Simulation summary

CaPd2Al4 (P42/mnm) / DFT (r2SCAN) / ħω_p 4.65 eV / r.m.s. Fermi speed 5.58 ×10⁵ m/s / ρλ 15.0 ×10⁻¹⁶ Ω m² / lowest plasma frequency ω_p 4.56 eV / highest plasma frequency ω_p in any direction 4.81 eV / resistivity scaling figure of merit ρλ for the best axis 14.9 ×10⁻¹⁶ Ω m²